Simulation summary

* the aqueous reaction SiHF2(SiH3) + H2O → SiF2(OH)(SiH3) + H2, undissociated molecules at 1 mol/L in pure water, no explicit solvent: ωB97M-V/SMD//B3LYP-D4 (remark: checked against only a few measurements) Gibbs energy of reaction at 25 °C -97.5 kJ/mol, electronic energy of reaction -83.4 kJ/mol
* bilayer HfS2 in antiparallel alignment as it slides from the AbC AcB to the AbC BaC configuration, under a normal load of 1 GPa, stacking sequence read from the bottom, uppercase = anion: rev-vdW-DF2 (remark: the same calculation in r2SCAN+rVV10 missed its lab check; sensitive to the choice of valence shells) width of a shear domain wall (Frenkel-Kontorova model) 3.94 nm